Calculated properties

PET-OMAD-S (machine-learned potential) run on Au4AgIn in C2/m, -1.6% uniaxial strain along [001] finished: energy relative to the unstrained structure = 0.866 meV/atom, uniaxial stress (tension positive) = -1.025 GPa
PET-OMAD-S (machine-learned potential) run on TaVNi6 in #65, +2% uniaxial strain along [100] finished: energy relative to the unstrained structure = 3.908 meV/atom, uniaxial stress (tension positive) = 5.393 GPa